Simulation summary

crystal; space group; system; functional; remark; result
Ru(0001) (clean surface); -; "Hf(NO3)4 adsorbed on a full inhibitor layer of butanethiol (bound by BuSH → C4H9S* + ½ H2; 5.7 per nm²), simulation cell cross-section 1.57 nm²"; optB88-vdW//r²SCAN+rVV10; "not checked against measurements; the adsorbed precursor is ionized, so this holds only at about one per cell"; molecular E_ads, negative for exothermic adsorption -1.03 eV
CH2C(O)O_ads on rhodium (111); -; -; rev-vdW-DF2; -; "shortest C–Rh bond length between adsorbate and surface 2.14 Å; shortest O–Rh bond length between adsorbate and surface 2.05 Å; C–H bond length in the adsorbate 1.09 Å; C–C bond length in the adsorbate 1.46 Å; C–O bond length in the adsorbate 1.31 Å"
tetragonal Hf2Si (hafnium silicide); I4/mcm; point defect Va_Hf; r²SCAN + transition-state theory with r²SCAN vibrations; this method missed its lab check on diffusion in compounds; log10 of the basal-plane defect diffusion coefficient in cm²/s at 300 °C -18.9
Mo; Im-3m; free-standing 3 nm thick (100) film, 19 atomic layers, 300 K, current along [001]; RPBE on rescaled r²SCAN geometries; not checked against measurements; "ballistic conductance normalised to width 29.6 G₀/nm; Sharvin conductance per unit area 0.759 ×10¹⁵ S/m²; ballistic conductance per unit area normalised by its bulk value 0.609; σ/σ_bulk in the constant relaxation time approximation with τ = τ_bulk 0.403"
gaseous SiH3OO⁺; -; triplet, cation of: silylperoxyl radical; ωB97M-V//ωB97X-D3(BJ); "the singlet is spin-contaminated, so the true gap is probably about twice this; the ion is at best metastable"; singlet energy relative to the triplet (without ZPE) 0.49 eV
LiCu2Si; Fm-3m; -; RPBE; not checked against measurements; (ħω_p)² 55.4 eV²
orthorhombic MoCoB (molybdenum cobalt boride); Pnma; at the r2SCAN equilibrium geometry, lattice constants ordered b < a < c; r²SCAN + SOC; -; "(ρ₀λ)_a, constant mean free path 44.1 ×10⁻¹⁶ Ω m²; ρλ along the b axis at constant λ 26.3 ×10⁻¹⁶ Ω m²; c-axis ρ₀λ figure of merit in the constant-mean-free-path approximation 43.5 ×10⁻¹⁶ Ω m²; product of bulk resistivity and electron mean free path ρ0λ (constant λ, conductivity averaged over directions) 35.8 ×10⁻¹⁶ Ω m²"
pristine W(110) compared with an amorphous Si3N4 surface carrying 4.3 NH2 and 4.3 NH groups per nm²; -; "initial uptake of methoxo(methyl)bis(methylcyclopentadienyl)hafnium after the inhibitor butanal (100 Pa; a full layer wherever it stays), at 10 Pa precursor"; transition-state theory on optB88-vdW//r²SCAN+rVV10 (no better than guessing on published processes); "r2SCAN+rVV10 missed its lab check on sticking probabilities; first steps on ideal surfaces, not a film's selectivity; one patch of a glass that a learned potential made; the slab has a lower form; this approach missed its lab check on selectivity; uptake on W(110) may be too high"; "log10 of the uptake rate ratio of W(110) to Si3N4 at 150 °C -12.3; log10 of the uptake rate ratio of W(110) to Si3N4 at 250 °C -9.8; log10 of the uptake rate ratio of W(110) to Si3N4 at 350 °C -8.1"
InGaZnO4 in the amorphous state; -; "Zn atom (bonded to 4 O; 2.39 Å from the defect) at interstitial H (charge +1; as a hydroxyl; nearest metals Zn at 2.2 Å, Zn at 2.4 Å, In at 2.5 Å, Ga at 2.7 Å and Ga at 2.8 Å)"; r²SCAN; "not checked against measurements; a learned potential made the glass; without the cell's charged background, about 0.2 eV higher per unit of positive charge; with the core hole its sign may differ"; "Zn 1s binding energy shift in the initial-state approximation, relative to the Zn mean in the pristine film 0.09 eV; initial-state Zn 1s core-level shift (CLS) from the same atom's binding energy in the pristine structure -0.18 eV"
theta-Al2O3; -; Va_O–Va_Al center, energetically preferred configuration in each charge state; r²SCAN; "the supercell may bias an open shell's anisotropy; not checked against measurements"; "slope of the defect formation energy versus biaxial strain in the (001) plane (tensile positive) for charge state 0 162 meV/%; slope of defect formation energy vs. axial tensile strain, uniaxial stress in the [100] direction, q = 0 43 meV/%"
cubic Nb; Im-3m; point defect Cl_i; RPBE; not checked against measurements; ΔEf relative to the most stable Cl site 0.00 eV
reaction Al(CH3CH(CH2)CH3)(CH2CHCH2)* → Al(CH3CH(CH2)CH3)* + CH2CHCH2* on Al/Rh-terminated RhAl(110); -; -; RPBE//rev-vdW-DF2; -; activation energy (Ea) relative to the adsorbed reactant state 0.29 eV
(011)-twinned MnP-type NiSi with Si replaced by Cl at the twin boundary; -; solute coverage 3.01 atoms/nm²; r²SCAN + Landauer transport; "this method missed its lab check on pure metals' clean boundaries; may not be converged"; "increase in resistance-area product over the clean boundary 0.29 fΩ m²; RA product 2.13 fΩ m²; 1 − T̄ (T̄ = mean electron transmission probability) 54.5 %; specific Landauer conductance (per unit area) 0.2561 ×10¹⁵ S/m²"
isolated neutral Cr–Ba atom pair; -; ΔE = E_pair − ΣE_atom, lowest electronic state identified; scalar-relativistic PBE0; not checked against measurements; "two-body interaction energy at 0.3 Å separation 8311.6 eV; two-body interaction energy at 0.35 Å separation 5618.4 eV; two-body interaction energy at 0.4 Å separation 3957.5 eV; two-body interaction energy at 0.45 Å separation 2841.9 eV; two-body interaction energy at 0.5 Å separation 2040.0 eV; two-body interaction energy at 0.6 Å separation 1098.8 eV"
bixbyite In2O3; -; Va_O–Mg_In center, charge +1, on the In site with 6 O at 2.13 to 2.23 Å, atom: In with 5 O at 2.09 to 2.15 Å, 2.4 Å from the defect; r²SCAN ΔSCF; such values missed their lab check, which had only other elements; "In 3d binding energy shift with respect to the corresponding site in the pristine bulk 0.82 eV; In 3d XPS chemical shift vs. the mean of all indium sites in the defect-free crystal 0.78 eV; initial-state component of the indium 3d XPS chemical shift, referenced to the same crystallographic site in the defect-free host 0.88 eV; ΔEB(In 3d) due to final-state effects (vs. the same site in the pristine host) -0.06 eV"
Si(110) surface with its remaining dangling bonds terminated by H; -; "reaction SiH2Cl* + H* → SiH2* + HCl(g) (elimination from an adsorbed fragment; the group's Cl leaves with the other site's H, and its Si atom bonds to that site) at two bonded surface atoms (Si-SiH2Cl and Si-H), periodic surface cell, 1.25 nm²"; HSE06-D3(BJ)//r²SCAN+rVV10; not checked against measurements; "overall reaction energy, products separated 2.52 eV; ΔEr to the adsorbed product state, prior to desorption 2.29 eV; product desorption energy 0.23 eV"